Computed values

r²SCAN+rVV10 on rescaled PBEsol geometries run on NiAl (Pm-3m), step along [010] on the Al-ended (100) surface, unreconstructed, one layer high, from the vicinal (401) surface with terraces 11.4 Å wide, second lowest-energy edge termination in PBEsol at midway chemical potentials, whose least coordinated atom is Al with 6 neighbours, with 0.5 more Al atoms per period than the crystal and its terraces would have (remark: such dipoles came out smaller than the few measured ones) finished: step-induced dipole moment μ per edge repeat (μ > 0 lowers the work function) = -0.119 D
PBEsol run on cubic Cu (Fm-3m), step edge parallel to [001] between (110) terraces, obtained from the unreconstructed stepped (320) surface with single-layer steps and 6.3 Å terraces (remark: rough, as it depends on the slab's thickness; such dipoles came out smaller than the few measured ones) finished: step-induced dipole moment μ per edge repeat (μ > 0 lowers the work function) = 0.033 D
r²SCAN+rVV10 on rescaled PBEsol geometries run on cubic Mo (Im-3m), ledge along [0-11] characteristic of vicinal planes tilted towards (100) from the (211) face, obtained from the unreconstructed stepped (833) surface with single-layer steps and 9.9 Å terraces (remark: such dipoles came out smaller than the few measured ones) finished: step-induced dipole moment μ per edge repeat (μ > 0 lowers the work function) = 0.169 D
r²SCAN+rVV10 on rescaled PBEsol geometries run on Ni1 Si2, type A step (close-packed edge, {100}-type riser) between (111) terraces, C1 (fluorite), unreconstructed, vicinal plane: (223), terrace: 15.4 Å wide with a complete Si-Ni-Si top layer, step: one layer high and stoichiometric, edge: most stable in PBEsol at the centre of the chemical potential window, lowest coordination number: 5 (silicon) (remark: such dipoles came out smaller than the few measured ones) finished: step-induced dipole moment μ per edge repeat (μ > 0 lowers the work function) = -0.327 D
LDA on rescaled PBEsol geometries run on cubic Al1 Ru1 (Pm-3m), step along [011] on the Al-terminated (100) surface, unreconstructed, one layer high, from the vicinal (3 -1 1) surface with terraces 6.3 Å wide, second lowest-energy edge termination in PBEsol at midway chemical potentials, whose least coordinated atom is Al with 4 neighbours, with 1 more Al atom per period than the crystal and its terraces would have (remark: such dipoles came out smaller than the few measured ones) finished: step-induced dipole moment μ per edge repeat (μ > 0 lowers the work function) = -0.558 D
r²SCAN+rVV10 on rescaled PBEsol geometries run on cubic Al (Fm-3m), step edge parallel to [011] between (100) terraces, obtained from the unreconstructed stepped (7 -1 1) surface with single-layer steps and 9.9 Å terraces (remark: such dipoles came out smaller than the few measured ones) finished: step-induced dipole moment μ per edge repeat (μ > 0 lowers the work function) = 0.049 D
r²SCAN+rVV10 on rescaled PBEsol geometries run on cubic N1 Ti1 (Fm-3m), triangular-microfaceted close-packed step (B step) between N-terminated (111) terraces, (332) vicinal, 13.8 Å terraces, step height 1 layer, no reconstruction, 2nd-lowest-energy edge termination (PBEsol, midpoint μ), min. CN = 2 at N, N excess 0.33 atoms/period vs bulk + terraces (remark: such dipoles came out smaller than the few measured ones) finished: step-induced dipole moment μ per edge repeat (μ > 0 lowers the work function) = -0.141 D
LDA on rescaled PBEsol geometries run on Co1 Si2, type A step (close-packed edge, {100}-type riser) between (111) terraces, C1 (fluorite) structure, non-reconstructed stepped (113) surface, whole Si-Co-Si sandwich outermost, stoichiometric one-layer steps between 5.4 Å terraces, energetically second most favourable edge in PBEsol halfway between the chemical potential limits, edge coordination down to 5 at Si (remark: such dipoles came out smaller than the few measured ones) finished: step-induced dipole moment μ per edge repeat (μ > 0 lowers the work function) = 0.079 D